DFT results

YCd2AsO6 (R3) by hybrid DFT (HSE06) => ΔEf -1.8 eV per atom
Pb4SSeTe2 (R-3m) by DFT-PBEsol => average volume per atom 30 Å3/atom
RuCo5 (Cmmm) by DFT-PBEsol => lowest zone-centre optic mode frequency (negative when imaginary) 166.4 cm-1
MgSc3Pt2 (P4/mmm) by r2SCAN+SOC => average volume per atom 19 Å3/atom
Mg3ZnO4 (P-6m2) by hybrid DFT (HSE06) => average volume per atom 11 Å3/atom
Cu3In (Pm-3m) by DFT-PBEsol => average volume per atom 14 Å3/atom
La2YAlO6 (R-3) by DD-r2SCANH => calculated band gap 7.0 eV
ZnNiP (I4/mmm) by DFT-PBEsol (remark: without LO-TO splitting) => top zone-centre optical mode 409 cm-1
Sn2C3Si3 (R3m) by hybrid DFT (HSE06) => average volume per atom 17 Å3/atom
NOF (P212121), at 3 GPa by GW (G0W0@LDA) (remark: doubtful: the cells may differ in a second way, such as a distortion that only some of them made, so their differences needn't come from the stated change) => calculated minimum direct band gap 4.943 eV
PdPtH6 (R-3), +0.8% biaxial strain in the (10-10) plane by DFT (r2SCAN) => c-axis length 11.61 angstrom, ρ 7.407 g/cc, avg. NN distance rNN 1.681 angstrom, shortest Pd–neighbor distance in the first coordination shell 1.720 angstrom, maximum distance from Pd to its first-shell neighbors 1.724 angstrom, perpendicular strain ε⊥ along the (10-10) normal -0.584 %
Mg2Cd3HgSe6 (P3m1) by DFT (r2SCAN) => calculated band gap 0.9 eV